First-principles data

According to rev-vdW-DF2//r2SCAN+rVV10, the reaction Ru(tmm)(CO)3 → Ru(tmm)(CO)2* + CO (Ru(tmm)(CO)3 = tricarbonyl(trimethylenemethane)ruthenium) at a full inhibitor layer of 1,2,4-triazole (bound by triazole + OH* → C2H2N3* + H2O; 3.4 per nm²), less one molecule per cell, on amorphous SiO2 surface bearing 4.1 OH groups per nm² (cell footprint 1.45 nm²) (remark: not checked against measurements; one patch of a glass that a learned potential made; the slab has a lower form) has an apparent activation energy relative to the separated reactants of 1.41 eV, an activation barrier from the adsorbed state of 2.02 eV, a change in transition-state energy on inhibition, inhibited minus uninhibited, most favourable site on each surface of 0.32 eV, a reaction energy with the products still adsorbed, referenced to the separated reactants of 1.14 eV and an overall reaction energy, separated reactants to separated products of 1.38 eV. At the r2SCAN+rVV10 on rescaled rev-vdW-DF2 geometries level, one germanium atom substituting for nickel in the uppermost plane of the nickel-terminated (100) face of delta-Ni2Si (axis convention b < a < c) (remark: the same calculation in rev-vdW-DF2 missed its lab check on pure metals; the clean slab may be magnetic) shows an E_f(Ge_Ni) vs. solid Ge and FM bulk Ni of -0.29 eV. At the ωB97X-D3(BJ) level, gaseous AlBr3(NHMe2) (name: tribromo(dimethylamine)aluminium) shows a center-to-ligand Al-Br separation of 2.270 Å, a distance between the aluminum and nitrogen atoms of 1.990 Å, a smallest ∠(Br–Al–Br) of 114 degrees, a ∠(Br–Al–Br)_max of 116 degrees and a Br–Al–N valence angle of 103 degrees. At the DFT (PBEsol) level, Bi-doped Ru(0001) with 0.25 ML Bi substituted in the surface layer (remark: the clean slab's structure differs between functionals; the added element's arrangement is assumed) shows an electron work function of 4.17 eV. At the harmonic transition-state theory on rev-vdW-DF2 level, breakdown of CH2CH(CH2)O already adsorbed on molybdenum (110) into CH2CHO* and CH2* (remark: this method missed its lab check on barriers) shows a log10 of the forward rate constant in s⁻¹ at 200 °C of 8.9, a log10 of the forward rate constant in s⁻¹ at 300 °C of 9.7, a log10 of the forward rate constant in s⁻¹ at 400 °C of 10.2 and a log10 of the reverse rate coefficient in s⁻¹ per surface site at 300 °C, for unit coverages of the reacting species of 4.3. At the r2SCAN+rVV10 level, CF3 on a distorted clean cubic TaN(100) surface (intact molecule, surface coverage 0.65 nm^-2) (remark: this method missed its lab check; the thin slab distorts; the surface is metastable, as it has a lower form; at best metastable, as a reacted form is lower in r2SCAN+rVV10; a bond of the surface opens) shows an E_slab+ads − E_slab − E_ads,free of -2.57 eV. According to rev-vdW-DF2//r2SCAN+rVV10, the reaction O-H* + HfCl4 → O-HfCl3* + HCl at a full inhibitor layer of aniline (bound by aniline + OH* → C6H6N* + H2O; 4.3 per nm²) on amorphous InGaZnO4 with 6.9 OH per nm² (1.16 nm² cell) (remark: not checked against measurements; one patch of a glass that a learned potential made; the slab has a lower form) has an overall reaction energy, separated reactants to separated products of 0.27 eV. At the optB86b-vdW level, a bilayer of α-In2Se3 (fourfold side down) in AbBcA AcCbA stacking (atomic planes listed from the bottom, A/B/C for anions and a/b/c for cations) (remark: not checked against measurements; rough, as the gap is nearly or fully closed; a layer's own planes slip at some shifts, so it may keep its form only by symmetry; sensitive to the choice of valence shells) shows an energy relative to AbBcA BaAcB stacking of 104.27 meV per unit cell and a van der Waals gap (distance between facing atomic planes) of 3.779 Å. According to rev-vdW-DF2, the hydrogen atom adsorbed on the (111) surface of copper (2.0 H/nm², most stable site) (remark: this method missed its lab check on pure metals) has an E_ads(H) vs. ½ H2(g) (exothermic if < 0) of -0.20 eV. According to r2SCAN+rVV10, one CH4 molecule in amorphous SiN:H network in which H makes up 20% of the atoms (Si44N62H26 cell) (guest stationary in the most stable position of one cell, its centre 1.91 Å from the nearest atom of the empty glass, nearest guest–host pair H–H at 1.91 Å) (remark: the glass is a bond-switching model) has a 7th highest harmonic frequency from the guest-only partial Hessian of 1360 1/cm, a 8th highest harmonic frequency from the guest-only partial Hessian of 1330 1/cm, a 9th highest harmonic frequency from the guest-only partial Hessian of 1310 1/cm, a 10th highest harmonic frequency from the guest-only partial Hessian of 490 1/cm, a 11th highest harmonic frequency from the guest-only partial Hessian of 380 1/cm and a 12th highest harmonic frequency from the guest-only partial Hessian of 330 1/cm. According to LDA on r2SCAN+rVV10 geometries, Si impurity replacing Hf at the 180° DW on (010) in the polar o-phase (Pca2_1) of Hf0.5Zr0.5O2 (tetragonal distortion pattern retained, polar layers in registry, alternating (001) cation planes, q = 0, defect at fractional coordinates (0, 0, 0) of the nonpolar parent, 53 Å² of wall per defect) (remark: not checked against measurements; the defect partly reverses its neighbours) has a binding energy between defect and domain wall, Eb > 0 for attraction of 1.051 eV and a defect energy offset between the two domains, magnitude of 0.001 eV. At the transition-state theory on HSE06-D3(BJ)//r2SCAN+rVV10 level, the reaction O-H* + Ru(dmbd)(CO)3 → O-Ru(CO)3(dmbd·H)* (Ru(dmbd)(CO)3 = tricarbonyl(2,3-dimethylbutadiene)ruthenium) on amorphous HfO2 with 6.7 OH per nm² (1.19 nm² cell, gas at 10 Pa) (remark: r2SCAN+rVV10 missed its lab check on sticking probabilities; a lower path may exist; one patch of a glass that a learned potential made; with estimated vibrations) shows a log10 of the rate constant from the adsorbed state in s⁻¹ at 250 °C of -4.4.